DFT results

formula; case; functional; energy relative to the unstrained cell [meV/atom]; mean in-plane stress, positive in tension [N/m]
BiSScTe2; free-standing 2D crystal, in-plane strain: +2%, biaxial; PBE; 5.239; 1.498